Task: estimate the r²SCAN result for one additional O atom incorporated in an amorphous Ti$_{60}$Ni$_{40}$ matrix (single cell, lowest-energy configuration, local environment Ti (2.09, 2.09, 2.12, 2.13, 2.14, 2.17 Å)) (remark: a learned potential made the glass).
Answer: vibrational frequency of O in the fixed host (lowest of three modes) 381 cm⁻¹, vibrational frequency of O in the fixed host (middle of three modes) 407 cm⁻¹ and vibrational frequency of O in the fixed host (highest of three modes) 440 cm⁻¹